LuBiO$_2$ (R$\bar{3}$m, rhombohedral)
functional: the Boltzmann equation for a metal (r2SCAN, scaled by Ziman's formula, with PBEsol's spin-orbit correction)
Ziman resistivity ρ$_e$-ph at T = 77 K (r²SCAN plus SOC correction, if any): 12.59 μΩ·cm

La$_2$Ga$_2$Te (R$\bar{3}$m, rhombohedral), spin-orbit: if heavy
functional: the Boltzmann equation for a metal (r2SCAN, scaled by Ziman's formula, with PBEsol's spin-orbit correction)
Ziman resistivity ρ$_e$-ph at T = 77 K (r²SCAN plus SOC correction, if any): 9.79 μΩ·cm

CaTaB4 (P6/mmm)
functional: the Boltzmann equation for a metal (r2SCAN, scaled by Ziman's formula, with PBEsol's spin-orbit correction)
Ziman resistivity ρ$_e$-ph at T = 77 K (r²SCAN plus SOC correction, if any): 1.18 μΩ·cm

YThAs2 (I41/amd)
functional: the Boltzmann equation for a metal (r2SCAN, scaled by Ziman's formula, with PBEsol's spin-orbit correction)
Ziman resistivity ρ$_e$-ph at T = 77 K (r²SCAN plus SOC correction, if any): 2.71 μΩ·cm

MgHf$_3$B$_8$ (P6/mmm, hexagonal), spin-orbit: if heavy
functional: the Boltzmann equation for a metal (r2SCAN, scaled by Ziman's formula, with PBEsol's spin-orbit correction)
Ziman resistivity ρ$_e$-ph at T = 77 K (r²SCAN plus SOC correction, if any): 1.55 μΩ·cm

Li$_3$BiTe (I4/mmm, tetragonal), spin-orbit: if heavy
functional: the Boltzmann equation for a metal (r2SCAN, scaled by Ziman's formula, with PBEsol's spin-orbit correction)
Ziman resistivity ρ$_e$-ph at T = 77 K (r²SCAN plus SOC correction, if any): 9.61 μΩ·cm

Hf$_2$NbHgB$_4$ (P$\bar{6}$m2, hexagonal), spin-orbit: if heavy
functional: the Boltzmann equation for a metal (r2SCAN, scaled by Ziman's formula, with PBEsol's spin-orbit correction)
Ziman resistivity ρ$_e$-ph at T = 77 K (r²SCAN plus SOC correction, if any): 1.88 μΩ·cm

Hf$_2$CN (I4$_1$/amd, tetragonal), spin-orbit: if heavy
functional: the Boltzmann equation for a metal (r2SCAN, scaled by Ziman's formula, with PBEsol's spin-orbit correction)
Ziman resistivity ρ$_e$-ph at T = 77 K (r²SCAN plus SOC correction, if any): 1.20 μΩ·cm

Li$_3$Pt$_4$Ge (I4/mmm, tetragonal), spin-orbit: if heavy
functional: the Boltzmann equation for a metal (r2SCAN, scaled by Ziman's formula, with PBEsol's spin-orbit correction)
Ziman resistivity ρ$_e$-ph at T = 77 K (r²SCAN plus SOC correction, if any): 0.79 μΩ·cm

HfZr$_5$N$_4$ (C2/m, monoclinic)
functional: the Boltzmann equation for a metal (r2SCAN, scaled by Ziman's formula, with PBEsol's spin-orbit correction)
Ziman resistivity ρ$_e$-ph at T = 77 K (r²SCAN plus SOC correction, if any): 6.51 μΩ·cm

Sc2SbAs (R-3m), spin-orbit: if heavy
functional: the Boltzmann equation for a metal (r2SCAN, scaled by Ziman's formula, with PBEsol's spin-orbit correction)
Ziman resistivity ρ$_e$-ph at T = 77 K (r²SCAN plus SOC correction, if any): 2.25 μΩ·cm

ScHfN$_2$ (P4/mmm, tetragonal)
functional: the Boltzmann equation for a metal (r2SCAN, scaled by Ziman's formula, with PBEsol's spin-orbit correction)
Ziman resistivity ρ$_e$-ph at T = 77 K (r²SCAN plus SOC correction, if any): 0.79 μΩ·cm

Sc$_4$Sb$_3$Se (Cmmm, orthorhombic)
functional: the Boltzmann equation for a metal (r2SCAN, scaled by Ziman's formula, with PBEsol's spin-orbit correction)
Ziman resistivity ρ$_e$-ph at T = 77 K (r²SCAN plus SOC correction, if any): 3.07 μΩ·cm

Ti$_2$TlC (R$\bar{3}$m, rhombohedral)
functional: the Boltzmann equation for a metal (r2SCAN, scaled by Ziman's formula, with PBEsol's spin-orbit correction)
Ziman resistivity ρ$_e$-ph at T = 77 K (r²SCAN plus SOC correction, if any): 1.68 μΩ·cm

TaIr$_2$ (I4$_1$/amd, tetragonal), spin-orbit: if heavy
functional: the Boltzmann equation for a metal (r2SCAN, scaled by Ziman's formula, with PBEsol's spin-orbit correction)
Ziman resistivity ρ$_e$-ph at T = 77 K (r²SCAN plus SOC correction, if any): 6.13 μΩ·cm

Sc$_4$SnSb$_3$ (Pm$\bar{3}$m, cubic), spin-orbit: if heavy
functional: the Boltzmann equation for a metal (r2SCAN, scaled by Ziman's formula, with PBEsol's spin-orbit correction)
Ziman resistivity ρ$_e$-ph at T = 77 K (r²SCAN plus SOC correction, if any): 3.47 μΩ·cm